First-principles data

DFT (PBEsol) predicts that a (112) slab of HfZr$_{4}$C$_{5}$ (I4/mmm, no. 139) has an E$_{surf}$ of 2.3 J/m2.
r2SCAN+U predicts that CuNbO$_{3}$F (P$\bar{1}$, no. 2) has a shear modulus G of 45 GPa and a Young's modulus E of 117 GPa.
r2SCAN+rVV10 gives Ag2HgSnTe4 (I-42m) (face: (1 0 2)) a minimum surface energy among terminations of the (102) plane of 0.38 J/m2.
DFT (r2SCAN) predicts that a dilute Sc solute in β-Ta (P42/mnm) has a ΔH$_{sol}$(Sc on Ta site) of 0.90 eV, a Ta-site substitutional solution enthalpy of Sc at solute saturation of 0.90 eV and a Sc_Ta defect relaxation volume ΔV$_{rel}$ of 2.3 Å3.
rev-vdW-DF2 predicts that NbTe3 (Cmcm) has a calculated VBM–CBM gap of 0.0 eV.
learned potential, on a structure that it relaxed and DFT didn't gives a (210) slab of SrNi$_{10}$P$_{6}$ (Pnma, no. 62) (slab: large) a H adsorption energy from a machine-learned potential (geometry optimized with that potential, not DFT) of -0.604 eV.
r2SCAN+rVV10 gives chalcopyrite MgSnAs2 (I-42d) a V/N of 27 Å³ per atom.
r2SCAN+rVV10 predicts that Ti(CO$_{3}$)$_{2}$ (Pa$\bar{3}$, no. 205) has a D$_{calc}$ of 2.67 g/cm^3, an E$_{hull}$ (compound itself excluded from the hull) of 38 meV atom⁻¹ and an E$_{coh}$ per atom of 6.17 eV per atom.